DFT results

single O atom adsorbed on Ru(10-10)
functional: PBEsol
distance to the nearest Ru atom (at the easiest hop's saddle): 1.91 Å
height above the clean surface's outermost atom (at the easiest hop's saddle): 1.08 Å
Bader charge (at the easiest hop's saddle): -0.81 e
magnitude of its Hirshfeld spin moment (at the easiest hop's saddle): 0.00 μB

Al7BN8 [Cm], C-on-N substitution, chemically ordered alloy, host site 2a with 1 B/3 Al coordination, d_avg = 1.83 Å
functional: r²SCAN
unpaired electrons (charge +5): 0.0

H abstraction from SiH4* forming SiH3* and H* on Mo(110) functionalized with 2.3 acac per nm², 1.75 nm² cell, acac: acetylacetonate
functional: harmonic transition-state theory on optB88-vdW//rev-vdW-DF2
remark: the same calculation in rev-vdW-DF2 missed its lab check on clean surfaces' barriers; the layer has a lower arrangement that the search missed; no saddle, as the path falls straight to the products
log10 of the backward rate constant in s⁻¹ (300 °C, per site at unit coverages): 10.9
log10 of the reaction probability per collision from the gas (300 °C, if the layer doesn't block it): 0.0

corundum (Al2O3), interstitial Mo atom, overall spin moment 3 μB when the defect charge is +3, 2 μB when it is +2
functional: DD-r2SCAN
remark: the same atoms are lower as another defect; such values missed their lab check
emission width at 0 K (electron capture at charge +3): 0.77 eV
emission width at 0 K (hole capture at charge +2): 0.75 eV

ZrO2(-111) (monoclinic, clean surface), etch step Br2(g) → Br (on 1 O) + Br (on 1 Zr) (Br2 breaking its Br-Br bond), periodic slab with a lateral area of 1.33 nm²
functional: r2SCAN+rVV10
remark: not checked against measurements; a lower path may exist
activation barrier (from the adsorbed state): 0.28 eV
transition-state energy (relative to the separated reactants): -0.58 eV
reverse barrier: 0.12 eV

amorphous In-Ga-Zn oxide (In:Ga:Zn = 3:2:1), O atom (bonded to 1 In and 2 Ga; to 1 In, 1 Ga and 1 Zn without the defect; 3.60 Å from the defect) at an O vacancy with one H 3.5 Å away (charge -1; as H on metal; the missing O was bonded to 1 Ga and 3 Zn; the metals nearest to the vacant site are Zn at 1.5 Å, Ga at 1.7 Å, Zn at 2.0 Å, In at 3.3 Å and Ga at 3.5 Å)
functional: r²SCAN
remark: such values missed their lab check; a learned potential made the glass; metals trap two of the electrons, and in HSE06 such forms are almost never as stable as charge +1
quadrupole coupling C_Q of ¹⁷O: 4.72 MHz
field-gradient asymmetry η: 0.32

luzonite-type Ga0.75Al0.25As, Cd-on-Ga substitution, ordered structure, atoms exchanged with the bulk elements
functional: r2SCAN with HSE06 band edges
remark: not checked against measurements
formation energy with Fermi level in mid gap: 0.81 eV
most stable charge with Fermi level in mid gap: -1 e

hydroxylated rutile SnO2(110) (4.7 terminal OH nm⁻², 4.7 bridging OH nm⁻²), reaction O-H* + Ti(NMe2)4 → O-Ti(NMe2)3* + HNMe2 (first ligand exchange), 1.29 nm² slab cell
functional: RPBE//r2SCAN+rVV10
remark: not checked against measurements; sensitive to the slab's thickness
reaction energy (from the separated reactants to the separated products): -0.05 eV
reaction energy (from the separated reactants to the adsorbed products, before desorption): 0.53 eV
desorption energy of the gaseous product: -0.59 eV

low-density amorphous structure of InGaZnO4 at 4.75 grams per cubic centimetre, O atom (neighbours Ga at 1.94 Å (which has 4 O), Zn at 2.00 Å (4 O), In at 2.17 Å (5 O), In at 2.25 Å (5 O); 1.8 Å from the defect) at an O vacancy (charge +2; the missing O was bonded to 2 In and 1 Ga; nearest metals Ga at 1.7 Å, In at 2.5 Å, In at 2.7 Å, Zn at 3.1 Å and In at 3.4 Å), broadened by 1 eV, energy scale aligned to the experimental peak of ZnO
functional: r2SCAN with half a core hole
remark: not checked against measurements; a learned potential made the glass
peak cross-section of the O K-edge absorption (1st of 3 peaks): 1.07 Mb
peak cross-section of the O K-edge absorption (2nd of 3 peaks): 1.07 Mb
peak cross-section of the O K-edge absorption (3rd of 3 peaks): 0.50 Mb

AlAs [F-43m], recoiling As atom, bonded to 4 Al, 144-atom cell at 0 K, kicked about 3° off [111], 68° from pointing at a bonded neighbour, on a line that passes 2.1 Å from the Al atom 4.2 Å ahead, one trajectory after a recoil of 14.3 eV
functional: r2SCAN molecular dynamics
number of vacant Al sites left: 0.00
number of vacant As sites left: 0.00
number of atoms left out of place (interstitial, shifted or on another element's site): 2
number of atoms that took a like atom's site: 1
final distance of the struck atom from its site: 4.1 Å

initially bare InP(110), after adsorbing 8.2 O per nm², reaction H2O(g) → O(surface) + H2(g), 1.47 nm² cell
functional: r2SCAN+rVV10
remark: this method missed its lab check on metals; a rebuilt layer, which a real surface needn't reach
mean reaction energy (from zero up to this coverage): -0.62 eV

diffusion of nitrogen along the Σ3 (112)[1-10] symmetrical tilt grain boundary in body-centered cubic tantalum
functional: RPBE
remark: the same calculation in r2SCAN missed its lab check
migration barrier of the interstitial N (along [1-10]): 1.84 eV
migration barrier of the interstitial N (along [11-1]): 1.82 eV

2H-WS2, interstitial Mo atom
functional: HSE06
remark: a lower state may be missing; less sure for a partly filled d or f shell; a charge may not be stable; this method missed its lab check
transition level above valence band (0/-1): 1.37 eV
transition level below conduction band (0/-1): 0.22 eV

an N vacancy with added OH near the interface of Al2O3 on GaN(0001), 1.5 Å into the GaN from interface 1, the Ga face, (0001), of GaN against Al2O3
functional: r²SCAN
remark: one site in one model; the defect moves or rebonds away from this site; includes a wider rearrangement of the stack; the passivant doesn't stay bonded at the defect; not checked against measurements
passivation reaction energy (negative if exothermic) exchanging atoms with O2 molecules and H2 molecules (Fermi level at mid-gap of GaN): -3.04 eV
passivation reaction energy (negative if exothermic) from H2O, releasing 1/2 H2 (Fermi level at mid-gap of GaN): -0.56 eV

NiAl3 [Pnma], cementite-type, c < a < b, relaxed uniaxial tension along [010]
functional: RPBE
remark: past the first instability in r2SCAN
true tensile stress (at 12.5% tensile strain): 12.2 GPa
true tensile stress (at 13.2% tensile strain): 12.4 GPa
true tensile stress (at 13.5% tensile strain): 12.3 GPa
true tensile stress (at 13.8% tensile strain): 12.2 GPa
true tensile stress (at 14.1% tensile strain): 12.0 GPa
true tensile stress (at 14.4% tensile strain): 11.7 GPa

low quartz (SiO2), pair made of a B-on-Si substitution and a P-on-Si substitution, spin magnetic moments of 1 and 0 μB in charge states -1 and -2, respectively, metastable in charge state -1
functional: HSE06
remark: one charge is never the lowest (negative U); the pair isn't bound at some charges; one vibration describes it poorly; such values missed their lab check
Huang Rhys factor (charge -1, from the geometry of charge -2): 66
effective phonon energy (charge -1, along the -1/-2 configuration coordinate): 41 meV
Huang Rhys factor (charge -2, from the geometry of charge -1): 50
effective phonon energy (charge -2, along the -1/-2 configuration coordinate): 53 meV
emission width at 0 K (hole capture at charge -2): 0.51 eV